formula & system & method & length of the newly formed Ga–Cl bond in the product [Å] \\
\hline
hydroxylated β-Ga2O3(010), with 5.8 terminal OH and 5.8 bridging OH per nm² & etch step *Ga + *OH + HCl(g) → *Ga-Cl + H2O(g) (HCl turning OH into H2O), 1.37 nm² supercell & r2SCAN+rVV10 & 2.20 \\